Computed values

When a (0001)-oriented surface of CdI [R-3m] is calculated with r2SCAN, the surface energy is 0.02 J/m2. When a (0001)-oriented surface of Na₂Ga₃N₃H₂ [R3m] is calculated with r2SCAN (remark: may be polar), the surface energy is 0.94 J/m2.